At the PET-OMAD-S (machine-learned potential) level, Al₅AsSe₄ (No. 71) shows a shear modulus (Hill average) of 32.56 GPa, a Young's modulus (Hill average) of 83.70 GPa, a Poisson's ratio (Hill average) of 0.285, a longitudinal speed of sound in a polycrystal of 4.876 km/s, a transverse speed of sound in a polycrystal of 2.672 km/s and an elastic Debye temperature of 331.6 K. At the HSE06 level, magnesium sulfide (No. 217) shows a shear modulus (Hill average) of 11.40 GPa, a Young's modulus (Hill average) of 31.50 GPa, an elastic constant C11 of 49.57 GPa, an elastic constant C12 of 41.63 GPa, an elastic constant C44 of 22.30 GPa and a Poisson's ratio (Hill average) of 0.381.